Calculated properties

Calculations on a C atom (in C8H25HfN4; bonded to 3 H and N; one of 8 alike) of reacted Hf(NMe2)4 (turned into C8H25HfN4 (with H from the slab, on N and O)) on aminated monoclinic HfO2(001), with 3.8 bridging NH2 and 3.8 bridging OH per nm² (coverage 0.95 per nm²) with PBEsol ΔSCF on r²SCAN+rVV10 geometries (remark: not checked against measurements; the surface is metastable, as it has a lower form; other products may be lower) yield a core-level C 1s binding-energy shift relative to C bonded to 3 H and N in gaseous Hf(NMe2)4, a mean over 8 such atoms of -1.35 eV.